compound & symmetry & system & method & remark & result \\
\hline
monoclinic InGaZnO$_{4}$ & P2/m, no. 10 & ($\mathrm{N_{O}}$ + $\mathrm{Li_{Zn}}$) complex, with its cations ordered, on the O site with 2 Ga + 2 Zn neighbours at a mean 1.99 Å, net spin 1 μB at charge +3 and 2 μB at charge +2, in a metastable form at charge +2 & DD-r²SCAN & one charge is never the lowest (negative U) & configuration coordinate displacement ΔQ for the +3/+2 transition 3.99 amu^½ Å; peak atomic displacement for the +3/+2 charge-state pair 0.31 Å \\
zinc blende GaAs & - & ($\mathrm{V_{As}}$ + $\mathrm{Sn_{Ga}}$) complex, net spin 0 μB at charge +2 and 1 μB at charge +1 & HISS & one charge is never the lowest (negative U) & configuration coordinate displacement ΔQ for the +2/+1 transition 4.95 amu^½ Å; peak atomic displacement for the +2/+1 charge-state pair 0.54 Å \\
diamond-cubic Ge & Fd-3m & S on Ge's site next to Sn on Ge's site, net spin 1 μB at charge +1 and 0 μB at charge 0 & HISS & it has rearranged away from the named sites & configuration coordinate displacement ΔQ for the +1/0 transition 7.90 amu^½ Å; peak atomic displacement for the +1/0 charge-state pair 1.09 Å \\
cubic C & Fd$\bar{3}$m, no. 227 & ($\mathrm{V_{C}}$ + $\mathrm{Be_{C}}$) complex, net spin 1 μB at charge -1 and 2 μB at charge -2 & HISS & - & configuration coordinate displacement ΔQ for the -1/-2 transition 0.83 amu^½ Å; peak atomic displacement for the -1/-2 charge-state pair 0.26 Å \\
bixbyite In$_{2}$O$_{3}$ & Ia$\bar{3}$, no. 206 & $\mathrm{Te_{O}}$ center, net spin 1 μB at charge +3 and 0 μB at charge +2, in a metastable form at charge +2 & DD-r²SCAN & it has rearranged away from the named sites; one charge is never the lowest (negative U) & configuration coordinate displacement ΔQ for the +3/+2 transition 5.27 amu^½ Å; peak atomic displacement for the +3/+2 charge-state pair 0.42 Å \\
rutile SnO2 & P42/mnm & Ga on Sn's site, net spin 1 μB at charge 0 and 0 μB at charge -1 & hybrid DFT (HSE06) & - & configuration coordinate displacement ΔQ for the 0/-1 transition 3.12 amu^½ Å; peak atomic displacement for the 0/-1 charge-state pair 0.20 Å \\
cubic BN & - & $\mathrm{H_{i}}$ center, net spin 1 μB at charge 0 and 0 μB at charge -1, in a metastable form at charge 0 & HISS & - & configuration coordinate displacement ΔQ for the 0/-1 transition 1.53 amu^½ Å; peak atomic displacement for the 0/-1 charge-state pair 0.43 Å \\
C at an interstitial site near the interface between (0001)-oriented 4H-SiC and its Al$_{2}$O$_{3}$ overlayer & - & 1.7 Å into the amorphous Al2O3 from interface 2, the C face, (000-1), of 4H-SiC against Al2O3, bonded to 1 Al + 2 O at charge 0, bonded to 2 Al + 1 O at charge -4 & hybrid DFT (HSE06) & one site in one model; the glass itself may hold the carrier; includes a wider rearrangement of the stack; involves a charge that breaks a bond of the interface's own; the defect moves or rebonds away from this site; not converged with the cell's size; this method missed its lab check; includes rebonding & configuration coordinate displacement ΔQ for the -2/-4 transition 18.0 amu^½ Å \\
β-Si$_{3}$N$_{4}$ & - & ($\mathrm{Ge_{Si}}$ + $\mathrm{Ge_{Si}}$) complex, net spin 1 μB at charge -1 and 0 μB at charge -2, in a metastable form at charge -1 & DFT (r2SCAN) & it has rearranged away from the named sites; one charge is never the lowest (negative U) & configuration coordinate displacement ΔQ for the -1/-2 transition 4.04 amu^½ Å; peak atomic displacement for the -1/-2 charge-state pair 0.45 Å \\
diamond cubic Si & Fd-3m & Zn on Si's site next to interstitial C, net spin 1 μB at charge +1 and 0 μB at charge 0 & HISS & it has rearranged away from the named sites; the same atoms are lower as another defect & configuration coordinate displacement ΔQ for the +1/0 transition 4.62 amu^½ Å; peak atomic displacement for the +1/0 charge-state pair 0.49 Å \\
tetragonal SrTiO3 & I4/mcm & vanadium (V, which isn't a vacancy) on Ti's site, net spin 0 μB at charge +1 and 1 μB at charge 0 & DFT (r2SCAN) & depends on the cell's size; may include a distortion of the host itself & configuration coordinate displacement ΔQ for the +1/0 transition 2.14 amu^½ Å; peak atomic displacement for the +1/0 charge-state pair 0.14 Å \\
zinc on the silicon site near the interface of a-SiO$_{2}$ on a-InGaZnO$_{4}$ & - & 0.5 Å into the amorphous SiO2 from interface 2, at a site bonded to 4 O & hybrid DFT (HSE06) & one site in one model; includes a wider rearrangement of the stack; involves a charge at which the stack's own anions bond to each other; not converged with the cell's size; this method missed its lab check; includes rebonding & configuration coordinate displacement ΔQ for the 0/-1 transition 32.6 amu^½ Å \\
wurtzite ZnO & - & ($\mathrm{V_{O}}$ + $\mathrm{Ag_{Zn}}$) complex, net spin 0 μB at charge +1 and 1 μB at charge 0 & HISS & one charge is never the lowest (negative U) & configuration coordinate displacement ΔQ for the +1/0 transition 7.22 amu^½ Å; peak atomic displacement for the +1/0 charge-state pair 0.45 Å \\
vacancy on an O site near the interface of nitrided SiO$_{2}$ with Si(001) & - & 1.1 Å into the amorphous SiO2 from interface 1, at a site bonded to 2 Si & hybrid DFT (HSE06) & one site in one model; one charge is only metastable; this method missed its lab check; includes rebonding & configuration coordinate displacement ΔQ for the +2/0 transition 13.4 amu^½ Å \\
interstitial hydrogen near the interface between HfO$_{2}$ and Ge(001) & - & 5.3 Å into the Ge from interface 2, the lower (001) face of Ge against HfO2, bonded to 2 Ge at charge +1, bonded to 1 Ge at charge -1 & hybrid DFT (HSE06) & one site in one model; its depth differs with its charge; this method missed its lab check; includes rebonding & configuration coordinate displacement ΔQ for the +1/-1 transition 18.4 amu^½ Å \\
wurtzite GaN & P6$_{3}$mc, no. 186 & ($\mathrm{H_{i}}$ + $\mathrm{Sn_{Ga}}$) complex, net spin 0 μB at charge +2 and 1 μB at charge +1, in a metastable form at charge +2 & HISS & one charge is never the lowest (negative U); the pair isn't bound at some charges & configuration coordinate displacement ΔQ for the +2/+1 transition 4.69 amu^½ Å; peak atomic displacement for the +2/+1 charge-state pair 0.96 Å \\
rutile GeO2 & P42/mnm & Cu on Ge's site, net spin 3 μB at charge 0 and 2 μB at charge -1 & hybrid DFT (HSE06) & - & configuration coordinate displacement ΔQ for the 0/-1 transition 2.10 amu^½ Å; peak atomic displacement for the 0/-1 charge-state pair 0.17 Å \\
zinc blende GaP & F$\bar{4}$3m, no. 216 & $\mathrm{Ga_{i}}$ center, net spin 1 μB at charge +2 and 0 μB at charge +1, in a metastable form at charge +1 & DFT (r2SCAN) & - & configuration coordinate displacement ΔQ for the +2/+1 transition 0.78 amu^½ Å; peak atomic displacement for the +2/+1 charge-state pair 0.03 Å \\
HfSiO4 & I41/amd & Sb on Hf's site, net spin 1 μB at charge -4 and 0 μB at charge -5 & DD-r²SCAN & one charge is never the lowest (negative U); it has rearranged away from the named sites; an unsure charge correction & configuration coordinate displacement ΔQ for the -4/-5 transition 3.02 amu^½ Å; peak atomic displacement for the -4/-5 charge-state pair 0.21 Å \\
near-interface oxygen vacancy in a-ZrO$_{2}$/a-SiO$_{2}$ & - & 5.6 Å into the amorphous SiO2 from interface 2, at a site bonded to 2 Si & hybrid DFT (HSE06) & one site in one model; includes a wider rearrangement of the stack; not converged with the cell's size; this method missed its lab check; includes rebonding & configuration coordinate displacement ΔQ for the +2/0 transition 17.9 amu^½ Å \\
beta-Ga2O3 & C2/m & N on O's site next to a vacancy of Ga, on the Ga site with 4 O neighbours at a mean 1.84 Å and the O site with 3 Ga neighbours at a mean 1.87 Å, net spin 1 μB at charge -1 and 0 μB at charge -2, in a metastable form at charge -2 & DD-r²SCAN & one charge is never the lowest (negative U) & configuration coordinate displacement ΔQ for the -1/-2 transition 5.12 amu^½ Å; peak atomic displacement for the -1/-2 charge-state pair 0.53 Å \\
4H-SiC & - & $\mathrm{Y_{Si}}$ center, on the quasi-cubic site of Si, net spin 1 μB at charge 0 and 0 μB at charge -1 & DFT (r2SCAN) & - & configuration coordinate displacement ΔQ for the 0/-1 transition 1.51 amu^½ Å; peak atomic displacement for the 0/-1 charge-state pair 0.14 Å \\
monoclinic ZrO$_{2}$ & P2$_{1}$/c, no. 14 & $\mathrm{C_{i}}$ center, net spin 1 μB at charge +3 and 0 μB at charge +2, in a metastable form at charge +2 & HISS & one charge is never the lowest (negative U) & configuration coordinate displacement ΔQ for the +3/+2 transition 2.63 amu^½ Å; peak atomic displacement for the +3/+2 charge-state pair 0.31 Å \\
zinc blende ZnS & - & $\mathrm{Ti_{Zn}}$ center, net spin 1 μB at charge +1 and 2 μB at charge 0 & DD-r²SCAN & - & configuration coordinate displacement ΔQ for the +1/0 transition 1.69 amu^½ Å; peak atomic displacement for the +1/0 charge-state pair 0.09 Å \\
monoclinic HfO$_{2}$ & P2$_{1}$/c, no. 14 & $\mathrm{W_{i}}$ center, net spin 1 μB at charge +1 and 0 μB at charge 0 & hybrid DFT (HSE06) & the spin is unsure & configuration coordinate displacement ΔQ for the +1/0 transition 2.78 amu^½ Å; peak atomic displacement for the +1/0 charge-state pair 0.16 Å \\
an O vacancy near the interface of Al2O3 on As-terminated In0.5Ga0.5As(001) & - & 3.6 Å into the amorphous Al2O3 from interface 2, the lower As-terminated (001) face of In0.5Ga0.5As against Al2O3, at a site bonded to 3 Al & hybrid DFT (HSE06) & one site in one model; a metastable level; includes a wider rearrangement of the stack; not converged with the cell's size; this method missed its lab check; includes rebonding & configuration coordinate displacement ΔQ for the +1/0 transition 5.7 amu^½ Å \\
alpha-Al$_{2}$O$_{3}$ & - & $\mathrm{C_{O}}$ center, net spin 1 μB at charge +5 and 0 μB at charge +4, in a metastable form at charge +4 & DD-r²SCAN & it has rearranged away from the named sites; one charge is never the lowest (negative U); the same atoms are lower as another defect; an unsure charge correction & configuration coordinate displacement ΔQ for the +5/+4 transition 2.49 amu^½ Å; peak atomic displacement for the +5/+4 charge-state pair 0.29 Å \\
cubic Y2O3 & Ia-3 & vacancy of Y, on the Y site with 6 O neighbours at a mean 2.28 Å, net spin 1 μB at charge 0 and 0 μB at charge -1 & DD-r²SCAN & one charge is never the lowest (negative U) & configuration coordinate displacement ΔQ for the 0/-1 transition 2.91 amu^½ Å; peak atomic displacement for the 0/-1 charge-state pair 0.14 Å \\
interstitial O near the a-Al$_{2}$O$_{3}$/a-InGa$_{3}$Zn$_{2}$O$_{8}$ interface & - & 4.4 Å into the amorphous InGa3Zn2O8 from interface 1, bonded to 1 In + 2 O at charge +2, bonded to 1 Ga + 1 In + 1 Zn at charge -2 & hybrid DFT (HSE06) & one site in one model; a metastable level; the glass itself may hold the carrier; the defect moves or rebonds away from this site; its depth differs with its charge; this method missed its lab check; includes rebonding & configuration coordinate displacement ΔQ for the 0/-1 transition 12.3 amu^½ Å \\
hexagonal La$_{2}$O$_{3}$ & P$\bar{3}$m1, no. 164 & $\mathrm{C_{O}}$ center, net spin 1 μB at charge +5 and 0 μB at charge +4, in a metastable form at charge +4 & HISS & one charge is never the lowest (negative U); an unsure charge correction & configuration coordinate displacement ΔQ for the +5/+4 transition 2.82 amu^½ Å; peak atomic displacement for the +5/+4 charge-state pair 0.24 Å \\
O dangling bond on an O with a single Al neighbor near the interface of amorphous Al$_{2}$O$_{3}$ on single-layer WSe$_{2}$ & - & 1.0 Å into the amorphous Al2O3 from interface 2 & HSE06+D3(BJ) & one site in one model; one charge is only metastable; a nearby site is lower; a lower state of another sort isn't counted; includes a wider rearrangement of the stack; the defect moves or rebonds away from this site; not converged with the cell's size; this method missed its lab check; includes rebonding & configuration coordinate displacement ΔQ for the +1/-1 transition 9.3 amu^½ Å \\
interstitial O near the a-Al$_{2}$O$_{3}$/a-In$_{3}$GaZn$_{2}$O$_{8}$ interface & - & 2.4 Å into the amorphous In3GaZn2O8 from interface 1, bonded to 2 Ga + 1 O at charge +2, bonded to 2 Ga + 1 Zn at charge -2 & hybrid DFT (HSE06) & one site in one model; the glass itself may hold the carrier; the defect moves or rebonds away from this site; not converged with the cell's size; its depth differs with its charge; this method missed its lab check; includes rebonding & configuration coordinate displacement ΔQ for the 0/-2 transition 29.1 amu^½ Å \\